DFT results

At the r²SCAN level, CuMg5O6 (space group C2/m, monoclinic) (at T = 600 K) shows a frequency ω at which the normalized cumulative κ_L of 100 nm grains reaches 50% of 135 cm⁻¹ and a frequency ω at which the normalized cumulative κ_L of 100 nm grains reaches 90% of 423 cm⁻¹.